compound	symmetry	case	functional	remark	me* [mₑ]
In2Ga3P5	No. 8	[010] axis strained uniaxially by +1.2%	r2SCAN	-	0.11
CH6N4O4	P21/c	at 2 GPa	r2SCAN+D3(BJ)	doubtful	4.54
CuAlC4N4	P-43m	-	LAK	-	2.59
BaCdTiSe4	No. 11	-	PBEsol	doubtful	1.51
Al4As3Sb	No. 160	[0001] axis strained uniaxially by -1%	LAK	-	0.35
Sr2ZrTiN4	No. 99	-	r2SCAN	doubtful	0.35
Rb3TcO4	I-42m	+2% uniaxial strain along [100], other dimensions held	r2SCAN	-	1.68
Ag2Bi2ZrO4Se2	No. 139	(001) plane strained biaxially by +1.5%	r2SCAN	-	0.23
CsAgZnSe2	Cmme	on the lattice of CsAuZnSe2	r2SCAN	-	0.28
trirutile magnesium tantalate	-	-4.5% biaxial (001) strain at constant perpendicular cell length	LDA	doubtful	1.01
orthorhombic zinc germanium nitride	No. 33	[001] axis strained uniaxially by +1%	PBEsol	-	0.18
C2HgN2Se2	No. 14	-3% [010] uniaxial strain, lateral dimensions fixed	r2SCAN+D3(BJ)	-	0.97
LT-TiPtGe	-	(110) plane strained biaxially by -1.2%	MS2	doubtful	0.57
C28H32CdO9	No. 5	P = 1.5 GPa	HSE06+D3(BJ)	-	2.71
C28H24N2O4S4	No. 2	-	HSEsol	doubtful	2.09
GeBr4	I-42m	at 4.5 GPa	rVV10	-	0.64